Within GFN1-xTB (tight binding), Ga₂AlPAs₂ (P3m1, trigonal) (-0.75% biaxial strain in the (0001) plane) is found to have an E_strained − E_unstrained of 1.065 meV per atom and a direction-averaged in-plane stress σ_ip (positive for tension) of -1.011 GPa.
BeS (beryllium sulfide) (P4₂/mnm, tetragonal) (+3% biaxial strain in the (001) plane) was studied in PET-MAD-S 1.6 (machine-learned potential), where its E_strained − E_unstrained equals 14.46 meV per atom and its direction-averaged in-plane stress σ_ip (positive for tension) equals 5.002 GPa.
Within HISS, Al5P3BiSb (R3m) (+1.8% shear strain between [1-100] and [0001]) is found to have an E_strained − E_unstrained of 0.876 meV per atom and a tangential stress of 0.646 GPa.
MgAl2O4 spinel (Fd-3m) (-1.5% uniaxial strain along [111]) was studied in r2SCAN meta-GGA, where its E_strained − E_unstrained equals 2.637 meV per atom and its tension-positive uniaxial stress equals -5.655 GPa.
MgZn₃S₃Se (Amm2, orthorhombic) (-3% biaxial strain in the (001) plane) was studied in DFT-LDA, where its E_strained − E_unstrained equals 10.07 meV per atom and its direction-averaged in-plane stress σ_ip (positive for tension) equals -2.697 GPa.
Within r2SCAN meta-GGA, ordered Ga₀.₅Al₀.₅N (R3m, rhombohedral) (+1.2% biaxial strain in the (0001) plane) is found to have an E_strained − E_unstrained of 4.619 meV per atom and a direction-averaged in-plane stress σ_ip (positive for tension) of 5.665 GPa.
Within SevenNet-0+D3(BJ) (machine-learned potential), HgO (mercuric oxide) (P3₂21, trigonal) (+4.5% biaxial strain in the (11-20) plane) is found to have an E_strained − E_unstrained of 11.68 meV per atom and a direction-averaged in-plane stress σ_ip (positive for tension) of 2.294 GPa.
hexagonal gallium nitride (-1% biaxial strain in the (10-10) plane) was studied in TM (remark: doubtful: the cell isn't fully relaxed), where its E_strained − E_unstrained equals 2.874 meV per atom and its direction-averaged in-plane stress σ_ip (positive for tension) equals -4.260 GPa.
Within PET-OMat-S+D3(BJ) (machine-learned potential), Rb2PdH6 (Fm-3m) (+0.8% uniaxial strain along [110]) is found to have an E_strained − E_unstrained of 0.063 meV per atom and a tension-positive uniaxial stress of 0.155 GPa.
Within r²SCAN+D3(BJ), CdI2-type silicon disulfide (+1.5% biaxial strain in the (0001) plane) is found to have an E_strained − E_unstrained of 6.357 meV per atom and a direction-averaged in-plane stress σ_ip (positive for tension) of 3.644 GPa.
Within SevenNet-0 (machine-learned potential), BaLaAu₂Sn₂ (P3̄m1, trigonal) (+0.5% uniaxial strain along [0001]) is found to have an E_strained − E_unstrained of 0.056 meV per atom and a tension-positive uniaxial stress of 0.124 GPa.
Pd₃Cu₅ (Cmmm, orthorhombic) (+0.8% uniaxial strain along [001]) was studied in r2SCAN meta-GGA, where its E_strained − E_unstrained equals 0.173 meV per atom and its tension-positive uniaxial stress equals 0.512 GPa.
HgZn₇S₆Te₂ (P3m1, trigonal) (+3% biaxial strain in the (0001) plane) was studied in GGA-PBEsol, where its E_strained − E_unstrained equals 14.48 meV per atom and its direction-averaged in-plane stress σ_ip (positive for tension) equals 3.389 GPa.
Hf₂Ge (I4/mcm, tetragonal) (-1% uniaxial strain along [110]) was studied in PET-MAD-S 1.6 (machine-learned potential), where its E_strained − E_unstrained equals 1.293 meV per atom and its tension-positive uniaxial stress equals -2.081 GPa.
Within GGA-PBEsol, Cs₂PbBr₄ (C2/m, monoclinic) (+1% biaxial strain in the (010) plane) is found to have an E_strained − E_unstrained of 0.642 meV per atom and a direction-averaged in-plane stress σ_ip (positive for tension) of 0.265 GPa.
Within r2SCAN meta-GGA, ordered Ge₀.₃₇₅Si₀.₆₂₅ (R3m, rhombohedral) (+1.6% uniaxial strain along [0001]) is found to have an E_strained − E_unstrained of 2.970 meV per atom and a tension-positive uniaxial stress of 2.813 GPa.